Computed values

With optB88-vdW//r2SCAN+rVV10, we obtain for the reaction MoOCl4 → MoCl4* + O* at a full inhibitor layer of acetylacetone (enol) (bound by Hacac → C5H7O2* + ½ H2; 3.3 per nm²) on clean Mo(110) (1.54 nm² supercell) (remark: not checked against measurements; other bonds change too; the inhibitors move aside, over an unknown barrier) a reaction energy (from the separated reactants to the adsorbed products) of -0.90 eV. Calculations on an isolated system of one neutral aluminum atom and one neutral rubidium atom (head-on impact, CM-frame energies, lowest electronic state obtained) with scalar-relativistic ωB97M-V (remark: not checked against measurements) yield a distance of closest approach (at 1000 eV) of 0.501 Å and a distance of closest approach (at 3000 eV) of 0.3267 Å. Calculations on initially bare Al(111), after adsorbing 4.8 F per nm² (0.83 nm² cell) with RPBE//r2SCAN+rVV10 (remark: a rebuilt layer, which a real surface needn't reach; r2SCAN+rVV10 missed its lab check on level shifts) yield a work function of 4.47 eV and a change in work function from the unmodified surface of 0.45 eV. Calculations on the reaction aniline → NHPh* + H* (by N-H scission) on adsorbate-free amorphous HfO2 (supercell area 1.19 nm², p_gas = 10 Pa) with transition-state theory on r2SCAN+rVV10 (remark: this method missed its lab check on sticking probabilities; one patch of a glass that a learned potential made) yield a Arrhenius activation energy of the reaction from the adsorbed state (250 °C) of 0.42 eV, a log10 of the prefactor of the reaction from the adsorbed state in s⁻¹ (250 °C) of 13.1, a log10 of the rate constant of the reaction from the adsorbed state in s⁻¹ (250 °C) of 9.0, a log10 of the reverse rate constant in s⁻¹ (250 °C) of 9.0 and a log10 of the forward rate per site in s⁻¹, ignoring the reverse reaction (250 °C) of 4.4. With B2GP-PLYP-D3(BJ)//ωB97X-D3(BJ), we obtain for the gas-phase dissociative ionization e⁻ + RuCpEt → RuCp⁺ + C2H5 + 2 e⁻ (remark: not checked against measurements) a thermochemical threshold energy at 0 K of 8.80 eV. Calculations on the reaction [C4H10N]H* + RuO4 → [C4H10N]ORuO2(OH)* at a full inhibitor layer of butylamine (bound by BuNH2 → C4H11N*; 1.7 per nm²) on NH2/NH-terminated amorphous Si3N4 (4.3 NH2/nm², 4.3 NH/nm²) (1.16 nm² supercell) with optB88-vdW//r2SCAN+rVV10 (remark: not checked against measurements; its edge-sharing tetrahedra may be unusually reactive; one patch of a glass that a learned potential made; the slab has a lower form) yield a reaction energy (from the separated reactants to the adsorbed products) of -1.98 eV. With HSE06 (partly with r2SCAN force constants) + T-matrix and Boltzmann transport, we obtain for a Ge atom occupying a B lattice site (GeB) in c-BN (defects of charge +1 at 1 × 10²⁰ cm⁻³, no scattering by free electrons or holes) (remark: the same calculation in r2SCAN missed its lab check on dopants that give free carriers; the defect's scattering is probably a little low; from a small supercell, whose images affect the defect strongly) a lattice thermal conductivity at 200 K of 553 W/(m K), a lattice thermal conductivity at 400 K of 332 W/(m K) and a lattice thermal conductivity at 600 K of 284 W/(m K). With r2SCAN ΔSCF on r2SCAN+rVV10 geometries, we obtain for an O atom (in C2H4O2; bonded to H and C) of reacted acetic acid (inserted into a surface Si-Si bond) on F-covered Si(100)-p(2×1) with all dimers doubly occupied (one F per dimer Si) (0.85 nm⁻² coverage) (remark: not checked against measurements; other products may be lower) a core-level O 1s binding-energy shift (relative to O bonded to H and C in gaseous AcOH) of -0.98 eV, an initial-state part of the O 1s shift (relative to O bonded to H and C in gaseous AcOH) of 1.18 eV and a final-state (screening) part of the O 1s shift (relative to O bonded to H and C in gaseous AcOH) of -2.16 eV. Calculations on wurtzite-type Al0.67Sc0.33N with calcium substituted on 8.33% and hafnium on 8.33% of the cation sites (unstressed single-domain crystal, disorder represented by a single Al24Sc16Hf4Ca4N48 quasirandom cell) with LDA (remark: not checked against measurements; functionals disagree widely) yield a piezoelectric constant e33 of 4.54 C/m². Calculations on gas-phase Mo(CO)5⁺ production via e⁻ + Mo(CO)5(PH3) → Mo(CO)5⁺ + PH3 + 2e⁻ with B2GP-PLYP-D3(BJ)//ωB97X-D3(BJ) (remark: not checked against measurements) yield a thermochemical threshold energy at 0 K of 10.04 eV. With r2SCAN+rVV10, we obtain for wurtzite-type GaN with strontium substituted on 8.33% and zirconium on 8.33% of the cation sites (cell relaxed to zero stress, single Ga40Sr4Zr4N48 SQS, all units switched together via the layered hexagonal phase) (remark: this method missed its lab check; real films switch at far lower fields) an intrinsic coercive field from the path's steepest slope (forward) of 33.9 MV/cm and an intrinsic coercive field from the path's steepest slope (backward) of 30.4 MV/cm. Calculations on the gas-phase reaction Ti(C5Me5)H(OMe)2 → Ti(C5Me5)(OMe) + MeOH with r2SCAN-D4//PBE0-D3(BJ) (remark: not checked against measurements; the saddle lies below the separated products; the program warned about an electronic state; the products need a change of spin) yield an activation enthalpy at 298 K (one step) of 230.6 kJ/mol. Calculations on F on O's site next to Ge on Si's site in α-quartz SiO2 in P3221 (charge 0, spin 1/2, about C1 symmetry, nucleus: F with 1 Si at 1.58 Å, part of the defect, 2.93 Å from the atom with the most spin) with r2SCAN on HSE06 geometries (remark: in a test radical the isotropic part was over 25% off the all-electron value) yield an isotropic ¹⁹F hyperfine coupling a of 7.33 MHz and an axial ¹⁹F hyperfine coupling b (A∥ = a + 2b) of 1.50 MHz. Calculations on cubic Ni in No. 225 (under uniaxial tension along [110], all other stress components relaxed) with PBEsol yield a Young's modulus (at small strain) of 297 GPa. With transition-state theory on rev-vdW-DF2//r2SCAN+rVV10, we obtain for the reaction [C5H9O2]* + Ru(tmm)(CO)3 → [C5H9O2]Ru(tmm)(CO)2* + CO (Ru(tmm)(CO)3 = tricarbonyl(trimethylenemethane)ruthenium) at a full inhibitor layer of pivalic acid (bound by tBuCOOH → C5H9O2* + ½ H2; 3.8 per nm²), less one molecule per cell, on bare Ru(0001) (1.57 nm² cell, gas at 10 Pa) (remark: not checked against measurements; from a constrained structure, not a true saddle; the products lie above the transition state; the separated products may be too high; with estimated vibrations) a log10 of the net rate per site in s⁻¹, ignoring competing reactions (150 °C) of -12.9, a log10 of the net rate per site in s⁻¹, ignoring competing reactions (250 °C) of -10.3 and a log10 of the net rate per site in s⁻¹, ignoring competing reactions (350 °C) of -8.6. With r2SCAN ΔSCF, we obtain for a pair made of an O interstitial and a Ge atom occupying an Al lattice site (O_i–Ge_Al) in alpha-Al2O3 (charge -1, atom: Al with 7 O at 1.85 to 2.20 Å, 2.1 Å from the defect) (remark: such values missed their lab check, which had only other elements) a core-level Al 2p binding-energy shift (relative to the perfect crystal) of -0.08 eV, an initial-state part of the Al 2p shift (relative to the perfect crystal) of -0.02 eV and a final-state (screening) part of the Al 2p shift (relative to the perfect crystal) of -0.06 eV. Calculations on polar orthorhombic Hf0.5Zr0.5O2 (space group 29) with a cation-site Ge fraction of 6.25% (fully relaxed (zero stress), one Hf15Zr15Ge2O64 SQS realization, single ferroelectric domain, Voigt axes 1 ∥ long lattice vector and 3 ∥ P counted from fluorite) with r2SCAN+rVV10 yield a clamped-ion piezoelectric constant e33 of 0.58 C/m², an internal-strain part of the piezoelectric constant e33 of -2.35 C/m² and a clamped-ion elastic constant C33 of 446 GPa. Calculations on the reaction SiHCl2* → SiCl2* + H* on Si-terminated Mo5Si3(110) with rev-vdW-DF2 (remark: this method missed its lab check) yield an activation barrier from the adsorbed reactant of 0.73 eV. Calculations on Cu on Ti's site in rutile TiO2 in P42/mnm (charge 0, spin 3/2, about C1 symmetry) with HSE06 (remark: a lower, rearranged state exists) yield a net spin on all the Cu atoms of 1.10 electrons, a net spin on all the O atoms of 1.93 electrons and a net spin on all the Ti atoms of -0.03 electrons. With rev-vdW-DF2, we obtain for CH3CH(CH3)OH on the silicon-terminated (021) surface of C49-phase TiSi2 (lattice parameters a < c < b) a shortest bond from adsorbate O to surface Si of 2.04 Å, a C-C bond length within the adsorbate of 1.51 Å and a C-O bond length within the adsorbate of 1.49 Å. With HSE06 ΔSCF on r2SCAN+rVV10 geometries, we obtain for a C atom (in CH3; bonded to 3 H, and to Ga of the surface) of the adsorbed product of the step AlMe2* → AlMe* + Me* (earlier: AlMe3 monomer dissociates at its bond to Me) on clean a-InGaZnO4 slab (0.86 nm⁻² coverage) (remark: its lab check passed, but had no case like this; one small patch, and a learned potential made the glass; the product may have lower forms) a core-level C 1s binding energy (from the vacuum level of the adsorbate-free surface, calibrated to one measured line) of 289.67 eV. With LDA on r2SCAN+rVV10 geometries, we obtain for an Al_Zr–V_O pair at the 180° domain wall lying in the (100) plane of the polar o-phase (Pca2₁) of ZrO2 (with the tetragonal pattern reversed and the polar layers in register, charge +1, defect at (0, 0, 0) and (0.25, -0.25, 0.25) of the non-polar parent's cell, 3-fold O site, one defect per 51 Å² of wall) (remark: not checked against measurements; the defect changes its form as the wall passes; uncorrected for its images' field, which can attract the wall) a size of its energy difference between the two domains of 0.015 eV. Calculations on Ti segregated at the Σ7 (321)[-111] symmetric tilt grain boundary in fcc Ir (solute coverage of one atom per 0.83 nm²) with PBEsol (remark: only its sign in r2SCAN was checked against measurements) yield a Rice-Wang change in the work of separation per solute atom (negative if embrittling) (solute left where the cleavage finds it) of 0.24 eV. Calculations on a 4-layer stack of H-MoTe2 in AbA CaC AcA CaC stacking (sites lettered from the bottom, anions in capitals) with HSE06 on r2SCAN+rVV10 geometries (remark: not checked against measurements) yield a theoretical band gap of 1.32 eV. With r2SCAN, we obtain for an O atom (bonded to 3 In and 1 Zn at 1.99 to 2.28 Å) in amorphous 2:1:1 indium-gallium-zinc oxide (no defects, quench #6) (remark: such values missed their lab check; a learned potential made the glass) a quadrupole coupling C_Q of ¹⁷O of -2.24 MHz and a field-gradient asymmetry η of 0.40. Calculations on a surface Mo atom (bonded to 3 N; 0.3 Å below the surface's top heavy atom; one of 8 alike) of bare β-Mo2N(001) with r2SCAN on r2SCAN+rVV10 geometries yield a Bader charge of Mo (ground state) of 0.92 e and a Bader charge of Mo (with the core hole, counting its charge) of 0.52 e. With r2SCAN-D4//ωB97X-D3(BJ), we obtain for the gas-phase dissociative electron attachment e⁻ + BH2(OEt) → BH(OEt)⁻ + H (remark: not checked against measurements) a thermochemical threshold energy at 0 K of 4.27 eV. Calculations on polar orthorhombic (Pca21) HfO2 with Al on 12.5% of the cation sites and compensating vacancies on 3.12% of the O sites, with the dopants filling adjacent cation planes in turn, normal to the polar phase's b axis (stress-free, Hf28Al4O62 cell) with HSE06 (remark: not checked against measurements) yield a lattice constant a of 5.229 Å, a lattice constant b of 4.974 Å and a lattice constant c of 5.056 Å. With ωB97X-D3(BJ), we obtain for the first-order saddle point on the gas-phase ligand-exchange pathway from MoO2I2 + Zn(C2H5)2 to MoO2(C2H5)I + Zn(C2H5)I (singlet PES) a Mo-I distance (breaking bond) of 2.62 Å, a Mo-I Mayer bond order (breaking bond) of 1.07, a Zn-C distance (breaking bond) of 2.00 Å, a Zn-C Mayer bond order (breaking bond) of 0.89, a Mo-C distance (forming bond) of 3.03 Å and a Mo-C Mayer bond order (forming bond) of 0.15. With r2SCAN+rVV10, we obtain for an unsupported (010) nanosheet comprising 4 cationic layers of orthorhombic Pbcn-ZrO2 (clean slab, indexed to a 5.0 × 5.6 × 5.2 Å bulk cell) (remark: not checked against measurements; the Pbcn crystal isn't quite a minimum; it may have no barrier to the lower form; only metastable) a surface stress along the cell's 5.03 Å edge (positive if tensile) of -0.19 N/m, a surface stress perpendicular to the cell's 5.03 Å edge (positive if tensile) of -5.69 N/m and a magnitude of the shear surface stress along the cell's 5.03 Å edge of 0.00 N/m. Calculations on interstitial hydrogen close to the interface of a HfO2/SiO2 bilayer on (001)-oriented Si0.5Ge0.5 biaxially strained to the Si lattice constant (6.7 Å into the Si0.5Ge0.5 from interface 1, the upper (001) face of Si0.5Ge0.5 against SiO2, bonded to 1 Ge + 1 Si at charge +1, bonded to 1 Si at charge -1) with TASK (remark: one site in one model; a metastable level in HSE06; includes a wider rearrangement of the stack; its depth differs with its charge; the same calculation in HSE06 missed its lab check) yield a transition level above valence band of Si0.5Ge0.5 (+1/0) of 0.39 eV. With harmonic transition-state theory on RPBE//rev-vdW-DF2, we obtain for the reaction Ir(Me-amd)* + H* → Ir* + HMe-amd* on Si-terminated IrSi(011) (axes b < a < c) (HMe-amd: N,N'-dimethylacetamidine, Me-amd: N,N'-dimethylacetamidinate) (remark: the saddle is only one stage's, and another may be higher; DFT didn't follow the whole path) a log10 of the backward rate constant in s⁻¹ (300 °C, per site at unit coverages) of 7.3.